{"compound": "ordered Ga0.25Al0.75P", "space_group": "P-43m", "system": "Re at the Ga position (Re_Ga), atomically ordered alloy", "method": "r2SCAN with HSE06 band edges", "highest stable charge [e]": 2, "lowest stable charge [e]": -1}